ordered In₀.₅Ga₀.₅Te (I4/mcm, tetragonal) by PET-OMAD-S (machine-learned potential) => volume 28.4 A^3/atom
ordered Ga₀.₅Al₀.₅Te, Si substitutional on Ga in a sheet, under -0.8% of biaxial strain in its plane, 1 in 9 by PBEsol => length of lattice vector a 4.014 Å, thickness d from the bottommost to the topmost atom 5.148 Å, average of the 4 shortest interatomic distances from the doping site 2.553 Å, relative variation of the area per atom 0.000 %
ThOS (P4/nmm), neutral Cu interstitial, 24-atom cell, from the pure elements by r2SCAN+D3(BJ)-ATM => formation enthalpy 2.23 eV
ordered Ta₀.₅Nb₀.₅Te₄ (P422, tetragonal) by PBEsol (remark: doubtful: the cell and its end members may not have kept one structure) => enthalpy of mixing ΔH_mix from the P4/mcc end members TaTe₄ and NbTe₄ -0.856 meV atom⁻¹